Calculations on a surface O atom (bonded to Ti, and to Zn of the adsorbate; accepting an H bond from O; 0.1 Å below the adsorbate-free surface's top heavy atom) beside the adsorbed product of the step O-H* + ZnEt2 → O-ZnEt* + C2H6 on hydroxylated anatase TiO2(001) surface (4.7 terminal OH/nm²) (0.78 nm⁻² coverage) with r2SCAN+rVV10 (remark: the real surface's full reconstruction is left out; the product may have lower forms) yield an O–Ti bond length of 1.75 Å, an interatomic distance of the O-Zn bond (substrate to adsorbate) of 1.90 Å and a H···acceptor distance of the hydrogen bond accepted from O of 1.58 Å.